First-principles data

| Compound | Space group | Case | Theory | IP [eV] |
|---|---|---|---|---|
| MgBeSn2P4 | I-4 | (101) surface, ending in half a plane of Mg over P, from the bulk band edges | r²SCAN | 5.0 |
| Mg₆Sn₂Ge | Immm | (013) surface plane, top layer Mg, then 2 Mg, from the bulk band edges | HSE06 | 3.3 |
| Bi₃AsSe₃ | P2₁/m | (101̄) surface plane, top layer Se, then Se and Bi, from the bulk band edges | HSE06 | 5.5 |
| BCAO (BaCo₂(AsO₄)₂) | R3̄ | (0001) surface plane, top layer half a plane of Ba, then O, from the bulk band edges | r2SCAN+U | 4.5 |
| C3H12Li2N6O7S | C2/c | (100) surface, ending in H over O, from the bulk band edges | r2SCAN+rVV10 | 6.6 |
| CdGeAsP | I2₁2₁2₁ | (110) surface plane, top layer P, then CdGe, from the bulk band edges | HSE06 | 5.4 |
| tetragonal Rb₂KScF₆ | - | (001) surface plane, top layer half a plane of Rb, then F, from the bulk band edges | HSE06 | 7.9 |
| LaSb₃O₉ | Cmcm | (110) surface plane, top layer half a plane of O, then half a plane of Sb, half a plane of O and 2 O, from the bulk band edges | r²SCAN | 7.6 |
| Rb₂In₃ | I4/mmm | (102) surface plane, top layer RbIn₂, then Rb₂In₂, from the bulk band edges | r²SCAN | 1.9 |
| SrCd₂Sb₂ | P3̄m1 | (101̄2) surface plane, top layer half a plane of Sr, then Cd, from the bulk band edges | r2SCAN+rVV10 | 3.4 |
| MgCdZn₂O₄ | I4̄2m | (102) surface plane, top layer O, then MgCdZn₂O₂, from the bulk band edges | HSE06 | 6.7 |
| α-strontium metatantalate | - | (201) surface plane, top layer 2 O, then SrO₂, from the bulk band edges | HSE06 | 7.2 |
| GaAl₄P₅ | Imm2 | (100) surface plane, top layer GaAl₄P₅, then GaAl₄P₅, from the bulk band edges | r²SCAN | 5.9 |
| Ca2CoTeO6 | P21/c | (001) surface, ending in half a plane of Ca2O2 over 2 O, from the bulk band edges | r2SCAN+U | 4.3 |
| Mo₂Se₃S | P6̄m2 | (0001) surface plane, top layer Se, then Mo, Se, Se, Mo, Se and S, from the bulk band edges | r2SCAN+rVV10 | 5.3 |
| Ag₂PdSnF₈ | P1̄ | (010) surface plane, top layer Ag, then F, from the bulk band edges | HSE06 | 7.6 |
| arsenopyrite-type RuSbTe | - | (100) surface plane, top layer Te, then Ru, from the bulk band edges | HSE06 | 5.8 |
| BaAgP3O9 | P212121 | (001) surface, ending in O over O and BaO, from the bulk band edges | HSE06 | 6.6 |
| Sr₃Mg₂Cu₂P₄ | P3̄m1 | (101̄1) surface plane, top layer Cu, then P, Sr, Mg and P, from the bulk band edges | r²SCAN | 3.1 |
| Pb2O3 | P21/c | (001) surface, ending in Pb (out of PbO) over O, O (out of PbO), Pb, O, O, Pb, PbO, O, O, PbO and Pb, from the bulk band edges | r²SCAN | 5.5 |
| LaP3O9 | C2221 | (110) surface, ending in LaO over 2 O, from the bulk band edges | HSE06 | 7.7 |
| C₇H₁₂AgNO₃S | C2 | (100) surface plane, top layer H, then C, half a plane of H, Ag, S and H, from the bulk band edges | r2SCAN+rVV10 | 4.7 |
| Ta₄Rh₅Sb₅ | I4̄ | (312) surface plane, top layer Rh, then Ta₄Rh₃Sb₄, from the bulk band edges | HSE06 | 5.0 |
| calcite-type vanadium borate | R3̄c | (101̄4) surface plane, top layer O, then VBO, from the bulk band edges | r2SCAN+U | 5.8 |